Calculated properties

Formula	Space group	Theory	Remark	Result
MgMn₃Te₄	P4̄m2	r2SCAN+rVV10 and PBEsol+U	signs depend on the cell's orientation	piezoelectric coefficient e15 -0.08 C m⁻²; piezoelectric coefficient e31 -0.04 C m⁻²
NbN (niobium(III) nitride)	I4₁md	r2SCAN	signs depend on the cell's orientation	piezoelectric coefficient e15 -0.07 C m⁻²; piezoelectric coefficient e31 0.69 C m⁻²; piezoelectric coefficient e33 -1.67 C m⁻²
AgB₂O₄	I4̄2d	r2SCAN and HSE06	signs depend on the cell's orientation	piezoelectric coefficient e14 0.13 C m⁻²; piezoelectric coefficient e36 0.16 C m⁻²
Sr₂MgSnO₅	Cmc2₁	r2SCAN	signs depend on the cell's orientation	piezoelectric coefficient e15 0.15 C m⁻²; piezoelectric coefficient e24 0.12 C m⁻²; piezoelectric coefficient e31 0.29 C m⁻²; piezoelectric coefficient e32 0.48 C m⁻²; piezoelectric coefficient e33 1.20 C m⁻²
Cu₂MgSiSe₂S₂	C2	r2SCAN	signs depend on the cell's orientation	piezoelectric coefficient e34 0.16 C m⁻²; piezoelectric coefficient e36 0.05 C m⁻²
ordered Mg₀.₅Zn₀.₅S	Cm	r2SCAN	signs depend on the cell's orientation	piezoelectric coefficient e11 0.24 C m⁻²; piezoelectric coefficient e12 -0.08 C m⁻²; piezoelectric coefficient e13 -0.15 C m⁻²; piezoelectric coefficient e15 0.10 C m⁻²; piezoelectric coefficient e24 -0.24 C m⁻²; piezoelectric coefficient e26 -0.10 C m⁻²
Pb₉TiO₁₁	P4	r2SCAN+rVV10 and r2SCAN	signs depend on the cell's orientation	piezoelectric coefficient e14 0.02 C m⁻²; piezoelectric coefficient e15 -0.07 C m⁻²; piezoelectric coefficient e31 -0.06 C m⁻²; piezoelectric coefficient e33 -0.06 C m⁻²
SrLaMgTaO₆	Pc	r2SCAN	signs depend on the cell's orientation	piezoelectric coefficient e11 -0.27 C m⁻²; piezoelectric coefficient e12 -0.01 C m⁻²; piezoelectric coefficient e13 -0.02 C m⁻²; piezoelectric coefficient e15 0.16 C m⁻²; piezoelectric coefficient e24 -0.26 C m⁻²; piezoelectric coefficient e26 -0.13 C m⁻²